Q: What does r2SCAN give for the (010) facet of marcasite-type ruthenium diantimonide (Pnnm, no. 58) (13.3 Å thick film)?
A: The conduction band minimum below the vacuum level is 4.78 eV.

Q: What does r2SCAN give for the (111) facet of L12 hafnium trialuminide (16.4 Å thick film)?
A: The E_vac − EF is 4.41 eV.

Q: What does SCAN give for a substitutional antimony impurity at the tellurium site (site 2 of 5) in ordered WS0.75Te1.25 (Cm, no. 8) (doped with 10% antimony)?
A: The calculated HOMO-LUMO gap is 0.000 eV.

Task: estimate the PBEsol result for a substitutional zinc impurity at the iron site (site 2 of 2) in C14 TaFe2 (doped with 12.5% zinc).
Answer: electronic density of states near the Fermi level (within about 0.4 eV) 1.091 states/eV per atom, spin polarization near EF 3.08 %, total spin magnetic moment of the cell 8.175 μB and maximum local spin moment 1.354 μB

Q: What does revPBE+D3(BJ) give for the (001) surface of CaBi2 (Cmcm) (11.3 Å film) (remark: doubtful: it includes the strain energy of another functional's geometry)?
A: The surface formation energy is 0.97 J/m^2.

Q: What does MACE-MPA-0 (machine-learned potential) give for the (11-20) facet of scandium gallium zinc oxide ScGaZnO4 (R3m, no. 160) (6.5 Å thick film)?
A: The surface formation energy is 0.97 J/m^2.

Task: estimate the PBE+D3(BJ) result for WMoTe4 (Pmn21).
Answer: average volume per atom 24.5 Å3/atom

Task: estimate the PBEsol result for ordered Mg0.5Hg0.25Zn0.25Se (Cm, no. 8).
Answer: average volume per atom 25.9 Å3/atom